Q: What does unimolecular rate theory on r²SCAN-D4//PBE0-D3(BJ) give for gaseous EtCpH (10 Pa in 100 Pa of N2, EtCpH: 1-ethylcyclopentadiene) (remark: the same calculation in ωB97M-V missed its lab check on main-group rates; faster routes may be missing)?
A: The log10 of the upper-bound overall first-order rate of one-step unimolecular decomposition in s⁻¹ at 100 °C is -15.9, the log10 of the upper-bound overall first-order rate of one-step unimolecular decomposition in s⁻¹ at 200 °C is -8.6, the log10 of the upper-bound overall first-order rate of one-step unimolecular decomposition in s⁻¹ at 300 °C is -3.8, the log10 of the upper-bound overall first-order rate of one-step unimolecular decomposition in s⁻¹ at 400 °C is -0.4 and the T(k_tot,upper = 0.01 s⁻¹) for one-step unimolecular decomposition is 350 °C.

Q: What does DD-PBE0 give for a substitutional fluorine impurity (F_O) in an amorphous oxide of In and Ga in the atomic ratio 1:1 (EF − E_CBM = 0, vs. ½F₂ and ½O₂) (remark: a learned potential made the glass; not checked against measurements; some sites trap no further electrons)?
A: The formation energy spread (1σ) over sites at charge +1 is 0.26 eV.

Q: What does DD-PBE0 give for oxygen vacancy in amorphous In–Ga–O (In:Ga = 3:1) (remark: a learned potential made the glass; not checked against measurements; leaves out sites that trap nothing; some of its traps are shallow in r2SCAN, and may ionise in a larger cell)?
A: The standard deviation of the ε(+2/0) transition level across defect sites is 0.32 eV, the σ of ε(+2/0) over sites, after any downhill hop at each charge is 0.35 eV and the σ[ε(+2/0)] over sites, both charges kept on one site is 0.29 eV.

Q: What does RPBE give for a Pt adatom on Pd(111) (remark: the same calculation in r2SCAN+rVV10 missed its lab check on metal adatoms; the slab's magnetism may be an artefact)?
A: The energy change on adsorbing an isolated atom on the surface (negative if bound) is -3.455 eV.

Q: What does RPBE give for a Mo adatom on Cu(110) (remark: the same calculation in r2SCAN+rVV10 missed its lab check on metal adatoms; the adatom is metastable, as it's lower once it enters or rearranges the surface; functionals disagree on its spin)?
A: The energy change on adsorbing an isolated atom on the surface (negative if bound) is -2.570 eV.

Task: estimate the r²SCAN+rVV10 result for rutile TiO2 with 2 Al for Ti and 1 O vacancy in 8 formula units (lowest arrangement found, (110) film strained 50% of the way to the lattice of IrO2, space group Cm, the ideal rutile cell's axes a ≤ b) (remark: this method missed its lab check; r2SCAN+rVV10 missed a lab check of how strain shifts anatase's soft mode; undoped rutile TiO2 comes out much too soft).
Answer: frequency of the a-polarised soft phonon 264 cm^-1, soft-mode frequency along the b axis 264 cm^-1, c-axis soft-mode frequency 123 cm^-1, relative contribution of the soft mode to the lattice dielectric constant along a 0.26, Δε_soft/ε_ion along b 0.26 and ratio of the soft-mode dielectric strength to the ionic permittivity along c 0.70

Task: estimate the PBEsol result for Ti₂InC MAX phase (geometry optimized at the r²SCAN level).
Answer: ρ₀λ product along a (constant mean free path approximation) 14.6 ×10⁻¹⁶ Ω m², resistivity–mean free path product for transport along c, constant-λ approximation 75.1 ×10⁻¹⁶ Ω m² and product of bulk resistivity and electron mean free path ρ0λ (constant λ, conductivity averaged over directions) 20.0 ×10⁻¹⁶ Ω m²

Q: What does a collision-limit estimate on CCSD(T)//PBE0-D3(BJ) give for the gas-phase reaction VH4 → VH3 + H (remark: not checked against measurements; a large T1 diagnostic)?
A: The log10 of an upper bound on the high-pressure rate constant in s⁻¹ at 200 °C is -3.2, the log10 of an upper bound on the high-pressure rate constant in s⁻¹ at 300 °C is 0.1 and the log10 of an upper bound on the high-pressure rate constant in s⁻¹ at 400 °C is 2.5.

Task: estimate the r2SCAN result for migration of the H interstitial in W₂C (space group P3̄1m) (highest saddle point for diffusion in the (001) plane, H coordinated by 3 W and 1 C).
Answer: lower local-mode energy ħω_⊥ of hydrogen transverse to the path (frozen host) 158 meV and vibrational quantum of H for the higher of two modes orthogonal to the reaction coordinate (rigid host) 239 meV

Q: What does HSE06-D3(BJ)//r²SCAN+rVV10 give for benzotriazole adsorbed on methylated amorphous SiO2 (a model of SiOCH), with 2.8 Si-CH3 and 1.4 OH per nm² (1.45 nm² cell) (remark: not checked against measurements; one patch of a glass that a learned potential made; the slab may have a lower form)?
A: The molecular adsorption energy, E(surface + molecule) − E(surface) − E(molecule) is -1.02 eV.

Q: What does r²SCAN+rVV10 give for an isolated Pd adatom on 2 ML of pseudomorphic Pd on Ru(0001) (remark: not checked against measurements; the added element's arrangement is assumed)?
A: The adatom migration barrier for hopping in the most favourable direction is 0.111 eV.

Q: What does harmonic transition-state theory on r²SCAN+rVV10//rev-vdW-DF2 give for the elementary step Al(CH₃)Cl* + * → Al(CH₃)* + Cl* on Rh(111) (remark: the same calculation in rev-vdW-DF2 missed its lab check on barriers; the saddle is mainly another motion than the bond's breaking; the slab's lower magnetic state isn't used)?
A: The log10(k1/s⁻¹), forward step, T = 200 °C is 11.0, the log10(k1/s⁻¹), forward step, T = 300 °C is 11.3, the log10(k1/s⁻¹), forward step, T = 400 °C is 11.4 and the log10 of the reverse reaction rate per site in s⁻¹ at unit coverages and 300 °C is 9.3.

Q: What does B2GP-PLYP-D3(BJ)//ωB97X-D3(BJ) give for the gas-phase ion-pair formation e⁻ + Zr(OMe)4(OH2) → Zr(OMe)3(OH2)⁺ + OCH3⁻ + e⁻ (remark: not checked against measurements)?
A: The minimum energy thermochemically required for the reaction at 0 K is 7.87 eV.

Task: estimate the PBEsol on r²SCAN+rVV10 geometries result for a free-standing (001) slab of polar orthorhombic (Pca21) HfO₂ with 6 cation layers (polar along c, 1×2 in-plane supercell, 2 ion pairs adsorbed (OH⁻ on the positive side, H⁺ on the negative side), 2 substitutional dysprosium on hafnium sites and 1 oxygen vacancy per 52 Å² supercell, dopants in the cation plane nearest the negative polar surface) (remark: not checked against measurements).
Answer: solution energy (taking up bixbyite Dy2O3 and giving off monoclinic HfO2) -0.472 eV per Dy

Task: estimate the RPBE//rev-vdW-DF2 result for AlH3(N(CH3)3) adsorbed on Ir(111) precovered with 11.6 Al per nm² (1.03 nm² cell) (remark: the same calculation in rev-vdW-DF2 missed its lab check on clean surfaces; the surface itself rearranges; an adsorbed state may be short-lived; the search may have missed a lower arrangement of the layer).
Answer: adsorption energy E_ads (negative = bound) -0.56 eV

Task: estimate the LDA result for rutile-type TiO₂ with 2 substitutional Al on the Ti sublattice and 1 vacancy on the O sublattice per 16-formula-unit cell (lowest arrangement found, (110) film strained 50% of the way to the lattice of IrO2, space group Cm, the ideal rutile cell's axes a ≤ b, single domain at 0 K and fixed strain) (remark: the same calculation in r2SCAN+rVV10 missed its lab check; the rutile cell can't hold a distortion that may lower it; for one orientation of the dopants; the cell is polar, so this may be a frozen ferroelectric's response; undoped rutile TiO2 comes out much too soft).
Answer: mean zero-frequency dielectric permittivity ε(0) 81.0, static dielectric constant perpendicular to the film 65.5, static relative permittivity along the a axis 71.0, total (electronic + ionic) dielectric constant along b 71.0 and static εr along c 101

Q: What does r²SCAN-D4//PBE0-D3(BJ) give for the gas-phase reaction GaMe2(CH2tBu) → GaMe2 + CH2tBu (remark: not checked against measurements)?
A: The bond dissociation enthalpy at 298 K is 278.1 kJ/mol.

Q: What does transition-state theory on r²SCAN+rVV10 give for the reaction MoCl5 → MoCl4* + Cl* at a full inhibitor layer of tris(dimethylamino)(methyl)silane (bound by SiMe(NMe2)3 → SiC5H15N2* + C2H6N*; 1.3 per nm²), less one molecule per cell, on bare W(110) (1.48 nm² cell, gas at 10 Pa) (remark: not checked against measurements; with estimated vibrations)?
A: The Arrhenius activation energy of the reaction from the adsorbed state at 400 °C is 0.49 eV, the log10 of the prefactor of the reaction from the adsorbed state in s⁻¹ at 400 °C is 13.2, the lg(k/s⁻¹) for the reaction starting from the adsorbed state, 400 °C is 9.5 and the log₁₀ of the forward reaction rate per surface site (s⁻¹) at 400 °C, back reaction ignored is 4.1.

Q: What does PBEsol + dilute-defect thermodynamics give for OsSi (space group Pm-3m) (0.2 at.% excess Si) (remark: the same calculation in r2SCAN missed its lab check on diffusion in compounds)?
A: The Q_eff (E_f + Em) for diffusion via Os vacancies at 300 °C is 4.58 eV, the Q_eff (E_f + Em) for diffusion via Si vacancies at 300 °C is 4.50 eV, the apparent diffusion activation energy at 300 °C, Os antisite–vacancy complex mechanism, formation plus migration is 10.11 eV, the apparent diffusion activation energy at 300 °C, Si antisite–vacancy complex mechanism, formation plus migration is 3.33 eV and the apparent activation energy for interstitial-mediated diffusion at 300 °C, Si interstitial, formation plus migration is 5.58 eV.

Task: estimate the rev-vdW-DF2 result for Br in place of one Pt atom 2.3 Å below the Pt(111) surface.
Answer: vertical position of Br above the clean surface's outermost atoms -1.99 Å, shift of Br from its lattice site 0.41 Å, shortest d(Br–Pt) 2.58 Å, Br Bader charge 0.14 e and maximum host-atom displacement Δr_max 0.20 Å

Q: What does r²SCAN+rVV10 give for the reaction SiMe(NMe2)3 → SiMe(NMe2)2* + NMe2* (SiMe(NMe2)3 = tris(dimethylamino)(methyl)silane) on clean molybdenum (110) surface (slab cell with a surface area of 1.12 nm²) (remark: this method missed its lab check on barriers; the saddle may be that of another motion)?
A: The energy barrier with respect to the adsorbed state is 0.05 eV, the ETS − E(separated reactants) is -1.69 eV and the max ΔE‡ from a minimum on the path is 0.34 eV.

Q: What does LAK on r²SCAN geometries give for an O atom (neighbours In at 2.14 Å (which has 4 O), In at 2.16 Å (5 O), In at 2.24 Å (5 O), In at 2.43 Å (6 O); 3.0 Å from the defect) at an O vacancy (charge +1; the missing O was bonded to 3 In; nearest metals In at 1.8 Å, In at 2.3 Å, In at 3.4 Å, In at 3.6 Å and In at 3.7 Å) in amorphous In-Zn-O with In:Zn = 2:1 (remark: a learned potential made the glass; it may ionize in a larger cell; this form is never the stable one in HSE06)?
A: The s-orbital spin population in the atom's PAW sphere is 0.007 electrons and the p contribution to the atom's net spin in its projector augmented-wave (PAW) sphere is 0.064 electrons.

Task: estimate the CCSD(T)//ωB97X-D3(BJ) result for gaseous CBrI3 (name: bromotriiodomethane).
Answer: first vertical ionization energy 9.06 eV

Q: What does HSE06 on r²SCAN geometries give for an In atom (bonded to 6 O; 2.98 Å from the defect) at interstitial H (charge -1; as a hydroxyl; nearest metals Ga at 2.4 Å, Zn at 2.5 Å, Ga at 2.8 Å, Ga at 2.9 Å and In at 3.0 Å) in a-InGaZnO (In:Ga:Zn = 4:2:3) (remark: such values missed their lab check, which had only other elements; a learned potential made the glass; it may ionize in a larger cell; metals trap two of the electrons, and in HSE06 such forms are almost never as stable as charge +1; includes a lasting rearrangement of the glass)?
A: The ¹¹⁵In quadrupolar coupling constant C_Q is -190 MHz.